First-principles data

According to DD-PBE0 on HSE06 geometries, Li on Zn's site next to Li on Zn's site in wurtzite ZnO [P63mc] (charge -1, spin 1/2, about C1 symmetry, nucleus: Zn with 4 O at 1.93 to 1.99 Å, 3.55 Å from the atom with the most spin) (remark: the isotropic part lacks core polarization) has a ⁶⁷Zn isotropic hyperfine interaction A_iso of -1.84 MHz and an axial component (A∥ − A_iso)/2 of the ⁶⁷Zn hyperfine tensor of -0.11 MHz.
According to DD-PBE0 on HSE06 geometries, a W dopant on an In site complexed with a Mg dopant on a Zn site in InGaZnO4 [P2/m] (Ga and Zn ordered in rows, charge +2, spin 1/2, on the In site with 6 O at a mean 2.19 Å, about C1 symmetry, nucleus: Zn with 4 O at 1.96 to 2.06 Å, 3.57 Å from the atom with the most spin) (remark: sensitive to the k-mesh; the isotropic part lacks core polarization) has a ⁶⁷Zn isotropic hyperfine interaction A_iso of 4.26 MHz and an axial component (A∥ − A_iso)/2 of the ⁶⁷Zn hyperfine tensor of 0.28 MHz.